{"formula": "GaN", "case": "magnesium substituting for gallium next to manganese substituting for gallium, charge 0, spin 3/2, about Cs symmetry, nucleus: Ga with 4 N at 1.94 to 1.95 Å, 3.22 Å from the atom with the most spin, mean of 2 alike", "xc": "r2SCAN on HSE06 geometries", "remark": "the isotropic part lacks core polarization; in a test radical the isotropic part was over 25% off the all-electron value", "⁶⁹Ga isotropic hyperfine coupling [MHz]": 22.5, "dipolar hyperfine coupling T(⁶⁹Ga) (A∥ = A_iso + 2T) [MHz]": 1.74}